With r2SCAN+rVV10, we obtain for Cr3Si (space group Fm-3m) (remark: doubtful) a magnetic moment per atom of 0.50 μ_B/atom.

Calculations on Sr₃FeNb₂O₉ (space group P-3m1) with vdW-DF yield a magnetic moment per atom of 0.27 μ_B/atom.